According to r2SCAN+rVV10, an osmium adatom on gold (111) has an adatom–surface-atom exchange energy of -1.444 eV.

At the GGA-PBEsol level, a single Pb adatom on Pd(100) shows an adatom–surface-atom exchange energy of 0.562 eV.